Computed values

Compound & Space group & Case & Functional & Remark & Result \\
\hline
SnGe2Si & I-42d & electrons & HSE06 with spin–orbit coupling & - & (S²σ/τ)_max at T = 300 K subject to abs(S) ≥ 100 μV/K 21 ×10¹⁰ W/(m K² s) \\
Al₂SnO₄ & Ama2 & holes in the valence band & HSE06 with spin–orbit coupling & - & (PF/τ)_max (300 K) 17 ×10¹⁰ W/(m K² s); (PF/τ)_max (600 K) 27 ×10¹⁰ W/(m K² s); (PF/τ)_max (900 K) 31 ×10¹⁰ W/(m K² s) \\
Na₂HPO₄·H₂O & P1̄ & mobile electrons & HSE06 with spin–orbit coupling & - & (PF/τ)_max (300 K) 3.0 ×10¹⁰ W/(m K² s); (PF/τ)_max (600 K) 8.3 ×10¹⁰ W/(m K² s); (PF/τ)_max (900 K) 15 ×10¹⁰ W/(m K² s) \\
La2MoO6 & I41/acd & holes & HSE06 with spin–orbit coupling & - & (PF/τ)_max (300 K) 27 ×10¹⁰ W/(m K² s); (PF/τ)_max (600 K) 37 ×10¹⁰ W/(m K² s); (PF/τ)_max (900 K) 37 ×10¹⁰ W/(m K² s) \\
tetragonal ZrOS & P4/nmm & holes in the valence band & r2SCAN with spin–orbit coupling & - & (S²σ/τ)_max at T = 300 K subject to abs(S) ≥ 100 μV/K 6.9 ×10¹⁰ W/(m K² s) \\
Cs₂Pt₃S₄ & Fmmm & mobile electrons & r2SCAN with spin–orbit coupling & - & (PF/τ)_max (300 K) 23 ×10¹⁰ W/(m K² s); (PF/τ)_max (600 K) 30 ×10¹⁰ W/(m K² s); (PF/τ)_max (900 K) 32 ×10¹⁰ W/(m K² s) \\
NaBr·2H₂O & P2₁/c & mobile electrons & HSE06 with spin–orbit coupling & - & (PF/τ)_max (300 K) 2.7 ×10¹⁰ W/(m K² s); (PF/τ)_max (600 K) 7.5 ×10¹⁰ W/(m K² s); (PF/τ)_max (900 K) 14 ×10¹⁰ W/(m K² s) \\
full-Heusler Fe₂NbAl & Fm3̄m & holes in the valence band & r2SCAN with spin–orbit coupling & The undoped crystal's own electrons and holes change the coefficient by 10 μV/K or more up to 10¹⁸ per cm³ at 600 K and up to 10²⁰ at 900 K, and the second set's often at heavier doping and lower temperature too. Those values hang on the gap, and on giving electrons and holes the same relaxation time & (PF/τ)_max (300 K) 19 ×10¹⁰ W/(m K² s); (PF/τ)_max (600 K) 63 ×10¹⁰ W/(m K² s); (PF/τ)_max (900 K) 110 ×10¹⁰ W/(m K² s) \\
LiZnPO₄ & Pna2₁ & holes in the valence band & HSE06 with spin–orbit coupling & - & (PF/τ)_max (300 K) 13 ×10¹⁰ W/(m K² s); (PF/τ)_max (600 K) 18 ×10¹⁰ W/(m K² s); (PF/τ)_max (900 K) 18 ×10¹⁰ W/(m K² s) \\
La₂N₂Se & C2/c & mobile electrons & r2SCAN with spin–orbit coupling & The undoped crystal's own electrons and holes change the coefficient by 10 μV/K or more up to 10¹⁹ per cm³ at 900 K, and the second set's often at heavier doping and lower temperature too. Those values hang on the gap, and on giving electrons and holes the same relaxation time. r2SCAN usually makes a gap too narrow. HSE06 gives these bands a gap of 1.28 eV & (S²σ/τ)_max at T = 300 K subject to abs(S) ≥ 100 μV/K 21 ×10¹⁰ W/(m K² s) \\
AgGaOS & P2₁/c & holes in the valence band & HSE06 with spin–orbit coupling & - & (PF/τ)_max (300 K) 32 ×10¹⁰ W/(m K² s); (PF/τ)_max (600 K) 52 ×10¹⁰ W/(m K² s); (PF/τ)_max (900 K) 65 ×10¹⁰ W/(m K² s) \\
BiMg₂GaO₆ & R3 & mobile electrons & HSE06 with spin–orbit coupling & - & (PF/τ)_max (300 K) 2.5 ×10¹⁰ W/(m K² s); (PF/τ)_max (600 K) 6.6 ×10¹⁰ W/(m K² s); (PF/τ)_max (900 K) 12 ×10¹⁰ W/(m K² s) \\